[rev-vdW-DF2] CH3C(CH2)CH3 adsorbed on the Ru (10-15) facet (remark: this method missed its lab check on binding energies): harmonic free energy of adsorption at 10 Pa (200 °C) = -0.56 eV, harmonic free energy of adsorption at 10 Pa (300 °C) = -0.30 eV, harmonic free energy of adsorption at 10 Pa (400 °C) = -0.05 eV